DFT results

[r2SCAN meta-GGA] rutile SnO2 (space group P42/mnm), Cr on Sn's site, net spin 1 μB at charge +1 and 2 μB at charge 0 (remark: the spin is unsure): generalised configuration coordinate offset ΔQ between the +1 and 0 charge states = 1.13 amu^½ Å, largest shift in atomic position between the relaxed +1 and 0 charge states = 0.06 Å
[HISS] InGaZnO4 (space group P2/m), Li on Zn's site next to Sn on Ga's site, with its cations ordered, net spin 1 μB at charge +1 and 0 μB at charge 0: generalised configuration coordinate offset ΔQ between the +1 and 0 charge states = 3.09 amu^½ Å, largest shift in atomic position between the relaxed +1 and 0 charge states = 0.18 Å
[r2SCAN meta-GGA] BN (space group F-43m), C on B's site, net spin 0 μB at charge +1 and 1 μB at charge 0 (remark: one charge is never the lowest (negative U)): generalised configuration coordinate offset ΔQ between the +1 and 0 charge states = 1.62 amu^½ Å, largest shift in atomic position between the relaxed +1 and 0 charge states = 0.30 Å
[r2SCAN meta-GGA] 2H-molybdenum(IV) sulfide (space group P63/mmc), Ti incorporated on the Mo sublattice (Ti_Mo), total magnetic moment 0 μB for q = 0 and 1 μB for q = -1: generalised configuration coordinate offset ΔQ between the 0 and -1 charge states = 0.24 amu^½ Å, largest shift in atomic position between the relaxed 0 and -1 charge states = 0.01 Å